Simulation summary

crystal  space group  system  theory  remark  result
Ca₄Au₄BiSb₃  P-43m, No. 215  on the lattice of Sr4Au4BiSb3  HSE  -  calculated energy band gap 0.00 eV
Ba₂SrSiCl₂  Immm, No. 71  -  rVV10  without LO-TO splitting  highest-frequency Γ mode without LO–TO splitting 216 1/cm